First-principles data

MgZn5O6 (#146), V_Zn[0] (site 2 of 3), 24-atom supercell | PBEsol | average outward displacement of the defect's nearest neighbors: 0.255 angstrom | maximum host-atom displacement: 0.273 angstrom